Calculated properties

| compound | space group | system | theory | remark | electron work function [eV] |
|---|---|---|---|---|---|
| orthorhombic Sr₆Zn₅Al | Cmmm | (100)-oriented surface, 8.1 Å thick film | WC | - | 2.84 |
| Sr₂Ag | - | film with its surfaces parallel to the (101) planes, approx. thickness 10 Å, Ba instead of the outermost Sr | PBEsol | - | 2.42 |
| BaAg3In | I4mm | (100) surface, 5.0 Å film | r2SCAN+SOC | - | 3.25 |
| cubic NaMoF₆ | Fm3̄m | (001)-oriented surface, 12.6 Å thick film | r2SCAN | - | 5.90 |
| rhombohedral Sc₄Ru₃Ga | R3̄m | (101̄0)-oriented surface, 3.9 Å thick film | WC | - | 2.64 |
| MgCoGa2 | - | (010) film, about 7 Å thick (on the ordered crystal's own axes), with In for the outermost Ga | r2SCAN | - | 4.39 |
| tetragonal CeTeCl | P4/nmm | (100)-oriented surface, 6.6 Å thick film | PBEsol+SOC | - | 4.24 |
| tetragonal Co₅CuGa₄ | P4/mmm | (110)-oriented surface, 8.0 Å thick film | PBEsol | - | 4.88 |
| Mg2Sc2Ir4B | I4/mmm | (101) surface, 4.7 Å film | r2SCAN | - | 4.30 |
| cubic MgZrIrAl | F4̄3m | (110)-oriented surface, 6.8 Å thick film | HSE06 | - | 3.81 |
| monoclinic Hf₂NbSnS₈ | P2/m | 2D sheet, 2L | rVV10 | - | 5.73 |
| orthorhombic VCo₅ | Cmmm | (100)-oriented surface, 8.7 Å thick film | LDA | doubtful | 4.99 |
| tetragonal Co₄Pt₅Zn | P4/mmm | (110)-oriented surface, 5.7 Å thick film | HSE06 | doubtful: the run may have ended in a false, metastable or unconverged electronic or spin state | 4.88 |
| monoclinic barium disilicide (BaSi₂) | C2/m | (010)-oriented surface, 8.3 Å thick film | PBEsol | - | 3.47 |
| SrNi₄Sn₂ | - | film with its surfaces parallel to the (101) planes, approx. thickness 8 Å, Pt instead of the outermost Ni | r2SCAN | - | 3.81 |
| monoclinic La₂PdIn₂ | C2/m | (010)-oriented surface, 4.0 Å thick film | HSE06 | - | 3.36 |
| monoclinic HfTaS₂Se₂ | C2/m | 2D sheet, 1L | HISS | doubtful | 5.07 |
| BaY2Ag3 | P4/mmm | (110) surface, 7.9 Å film | EV93 | - | 2.43 |
| tetragonal Ni₇GaP₂ | I4/mmm | (100)-oriented surface, 3.6 Å thick film | r2SCAN | - | 4.75 |
| Nb₄W₃ | - | film with its surfaces parallel to the (0001) planes, slab thickness ca. 13 Å, Miller indices {111} in the underlying cubic lattice, V substitution at the outermost W positions | HSE06 | doubtful: the result may owe much to the strain of another method's geometry | 4.08 |
| monoclinic FeCo₄Ni₈ | C2/m | (100)-oriented surface, 11.6 Å thick film | PBEsol | - | 4.61 |
| SrMgHfPt2 | I-4m2 | (100) surface, 6.5 Å film | r2SCAN+SOC | - | 3.49 |
| monoclinic Mg₃Rh₂Zn₄ | C2/m | (100)-oriented surface, 4.2 Å thick film | HSE06 | - | 3.96 |
| hexagonal Ti₄SnC₂Se | P6̄m2 | (112̄0)-oriented surface, 4.8 Å thick film | HSE06 | - | 3.71 |